Simulation summary

[HSE06] GaAl₂Sb₃ (space group P2), Si at the Al position (site 1 of 3), sublattice concentration 1/8: computed largest Eg near the Fermi energy = 0.851 eV, computed E_LUMO − E_HOMO = 0.000 eV
[HSE06] Mg₂ScNbO₆ (space group R3): computed largest Eg near the Fermi energy = 5.403 eV, computed E_LUMO − E_HOMO = 5.403 eV